BEEF-vdW gives Pb substituting for Mo (site 2 of 3) in Nb9Mo7 [Pm-3m] (1 in 14) a DOS near E$_{F}$ (about ±0.4 eV) of 0.752 states/eV per atom.
GGA-PBEsol predicts that a Mo-on-Mn substitution in ScMnPt$_{2}$ [#123] (sublattice concentration 1/8) (remark: doubtful) has a net spin magnetic moment per cell of 26.77 μ_B.
TM gives the (11-20) facet of Lu$_{2}$O$_{2}$Se [#164] (film 7.4 angstroms in thickness) an ionisation energy of 4.54 eV.
HISS predicts that a (11-20)-oriented film of GdB$_{2}$ (ca. 8 Å thick, outermost gadolinium exchanged for hafnium) has a theoretical VBM–CBM gap of 0.00 eV.
PBEsol+DMFT gives Mn substituting for Pd (site 1 of 2) in D022 TaPd3 [I4/mmm] (1 in 27) a largest paramagnetic-state d-shell local moment at long times of 3.209 μ_B and a maximum equal-time d-shell moment of 3.412 μ_B.
r²SCAN gives neutral antisite Cd on the Sn sublattice in Mg$_{3}$CdSn$_{2}$O$_{8}$ [#44] (28-atom supercell) a net spin magnetic moment per cell of 2 μ_B and a highest spin magnetic moment among all atomic sites of 0.359 μ_B.
PET-OMat-S (machine-learned potential) gives Al$_{3}$B$_{2}$N$_{4}$P [#44] a bulk modulus of 195 GPa.
r²SCAN predicts that a Ga-on-B substitution in Pd$_{2}$B [#58] (sublattice concentration 1/8) has an energy of substitution of 0.51 eV.
optB88-vdW predicts that the (0 0 1) facet of Pt$_{8}$Ni [#139] (film 7.7 angstroms in thickness) has a DOS near E$_{F}$ (about ±0.2 eV) of 1.584 states/eV per atom, a spin polarization near E$_{F}$ of -17.32 % and a highest spin magnetic moment among all atomic sites of 0.908 μ_B.
GGA-PBEsol gives the (0 1 0) facet of Mg$_{2}$ZnSi [#38] (film 9.7 angstroms in thickness) a work function of 4.16 eV.
GGA-PBEsol gives TiTaZnC [#160] (remark: without LO-TO splitting) a top zone-centre optical mode of 694 cm^-1.
BEEF-vdW predicts that a neutral W vacancy (next to 6 Se) in W2MoSe2Te4 [P3m1] (36-atom cell, from the pure elements) (remark: doubtful: it includes the strain energy of another functional's geometry) has an E$_{f}$ of 3.93 eV.
r2SCANh gives PbZrO$_{3}$ [#38] a theoretical VBM–CBM gap of 3.77 eV.
r²SCAN predicts that the neutral Mo vacancy (site 1 of 2) in TaW$_{3}$Mo$_{2}$N$_{6}$ [#8] (relative to the pure elements, supercell of 36 atoms) has an E$_{f}$ of -2.23 eV.
GGA-PBEsol gives a (001) film of CaIrO3 (about 10 Å thick, with S for the outermost O) a DOS near E$_{F}$ (about ±0.2 eV) of 0.606 states/eV per atom, a spin polarization near E$_{F}$ of -0.17 % and a highest spin magnetic moment among all atomic sites of 0.334 μ_B.
GGA-PBEsol gives PdAu$_{3}$Sn$_{6}$ [#14] a DOS near E$_{F}$ (about ±0.4 eV) of 0.381 states/eV per atom.
BEEF-vdW predicts that a neutral H interstitial in SrZrCu10 [Pmmm] (24-atom cell) has a DOS near E$_{F}$ (about ±0.4 eV) of 0.491 states/eV per atom.
DD-RSH-CAM predicts that the neutral O vacancy (site 1 of 3) in Na$_{4}$FeO$_{3}$ [#9] (32-atom supercell) has a theoretical largest gap near E$_{F}$ of 0.939 eV, a theoretical E$_{LUMO}$ − E$_{HOMO}$ of 0.939 eV, a net spin magnetic moment per cell of 16 μ_B and a highest spin magnetic moment among all atomic sites of 3.723 μ_B.
vdW-DF2 predicts that the neutral Cl vacancy in SrClBr [#129] (24-atom supercell) (remark: doubtful: a missing or small moment may come from starting with too little spin, or none) has a net spin magnetic moment per cell of 0.000 μ_B and a highest spin magnetic moment among all atomic sites of 0.000 μ_B.
r²SCAN predicts that the (1 0 0) facet of TaVWSi$_{6}$ [#42] (film 9.1 angstroms in thickness) has a theoretical VBM–CBM gap of 0.00 eV.
r²SCAN gives the (10-10) facet of Y$_{3}$PTe$_{2}$ [#164] (film 10.7 angstroms in thickness) a surface energy σ of 1.08 J/m^2.
r²SCAN gives CoSnPb [#127] an atomic volume of 19.4 Å³/atom.
r2SCAN+D3(BJ) gives a 2D form of ZrSe$_{5}$ [#63] (thickness 1 layer) a cleavage energy of 0.29 J/m^2.
MS0 predicts that neutral antisite Ag on the Al sublattice (site 1 of 2) in LiAgAl$_{2}$Se$_{4}$ [#82] (relative to the pure elements, supercell of 32 atoms) (remark: doubtful: it includes the strain energy of another functional's geometry) has an E$_{f}$ of 3.97 eV.